Computed values

formula & case & method & remark & RMS field spread σB of the whole In, Ga and H EPR hyperfine pattern about its center of gravity [mT] & standard deviation of the full EPR spectrum due to In, Ga and H hyperfine splittings excluding the largest-contributing nucleus [mT] & normalized participation ratio of the spin density (~170-atom cell) \\
\hline
a-InGaZnO4 & O vacancy (charge +1; the missing O was bonded to 1 In, 1 Ga and 2 Zn; nearest metals Ga at 1.9 Å, Zn at 2.2 Å, Zn at 2.3 Å, In at 2.4 Å and Zn at 3.3 Å) & HSE06 on r2SCAN geometries & not checked against measurements; a learned potential made the glass; it may ionize in a larger cell; this form is never the stable one in HSE06 & 70.8 & 23.9 & 0.039 \\